DFT results

DD-PBE0 on HSE06 geometries gives interstitial Ir in wurtzite GaN [P63mc] (charge 0, spin 1/2, about Cs symmetry, nucleus: Ga with 4 N at 1.91 to 1.96 Å, 4.28 Å from the atom with the most spin) an e²qQ/h for ⁶⁹Ga of 3.87 MHz and a N↑ − N↓ in the atom's Voronoi cell of 0.000 electrons.

r2SCAN predicts that TaAl3 [I4/mmm] (D022 structure, in biaxial tension in (110), equal strains in the plane, free along its normal) (remark: past the first instability in r2SCAN) has an effective elastic constant of the slowest sound wave at a biaxial strain of 14% of 24.2 GPa.

r2SCAN+rVV10 gives a 4-atom Pd cluster on a free monolayer of MoS2, with one top S in 16 missing (unreacted with the surface) (remark: this method missed its lab check; the flat form isn't level) an energy of the non-flat (heaped or upright) geometry referenced to the flat-lying geometry of 0.61 eV.

HSE06 gives a substitutional vanadium impurity at the Hf site in monoclinic HfO2 (charge -1, spin 1, about C1 symmetry, nucleus: V with 7 O at 2.02 to 2.30 Å, part of the defect and with the most spin) (remark: transition-metal guests' couplings missed their lab check; the orbital term is left out, and may be large) a principal ⁵¹V hyperfine coupling constant of smallest magnitude of -96.9 MHz, a middle ⁵¹V HFC tensor eigenvalue (sorted by absolute value) of -144 MHz, an A(⁵¹V) principal value (largest in magnitude) of -184 MHz and a core-polarization contribution to the isotropic ⁵¹V hyperfine coupling constant of -241 MHz.

ωB97M-V/SMD//B3LYP-D4 predicts that the first transition state in the aqueous cleavage of the Si-B bond of SiH2(OH)-BH3⁻ (a cluster model of boron-doped silicon) by acid hydrolysis with H3O⁺ (3 further explicit waters, etchant at 1 mol/L, direct path with no adduct; at this point: H transfer) has a Wiberg bond index (WBI) for the Si-B bond to the departing group of 0.99, a net atomic charge of the silicon centre from intrinsic atomic orbitals of 0.97 e and a charge of the departing B atom in the intrinsic atomic orbital basis of -0.57 e.

r2SCAN predicts that interstitial F in amorphous InGaZnO4 of low density (5.24 g/cm³) (at a site where it rests at charge -1 as a fluoride ion, with F bonded to In at 2.16 Å, In at 2.18 Å, Fermi level at the conduction band minimum, against ½F2) (remark: a learned potential made the glass; not checked against measurements; one site in one model) has an energy required to form the defect in charge state -1 of -3.37 eV.

HSE06 predicts that a C_Al-Si_Al pair in sapphire (Al2O3) (charge -1, spin 1/2, about C1 symmetry, nucleus: C with 2 O at 1.41 to 1.43 Å and 1 Si at 1.79 Å, part of the defect and with the most spin) has a ¹³C hyperfine A-tensor eigenvalue closest to zero of 371 MHz, an intermediate-magnitude principal value of the ¹³C hyperfine tensor of 374 MHz, a largest-magnitude principal component of the carbon-13 HFC tensor of 604 MHz and a core-polarization correction to the ¹³C Fermi-contact hyperfine coupling of -81.5 MHz.

HSE06 on r2SCAN geometries gives 3C-SiC (F-43m) with Be on 3.12% of the Si sites (1.5×10²¹ cm⁻³) (periodic array of neutral dopants, at the undoped r2SCAN lattice, site symmetry 3m, no spin-orbit coupling) (remark: not checked against measurements; another form is close in energy, and other methods may prefer it; unreliable, as the coarse k-mesh may polarize the carriers falsely; its carriers are neither clearly free nor bound) an exchange splitting of the conduction band minimum (minority minus majority spin) of 0.012 eV.